Computed values

DFT-PBEsol run on Ga₃GeNi₄ (P4/mmm) (remark: without LO-TO splitting) finished: highest zone-center phonon frequency = 219 cm-1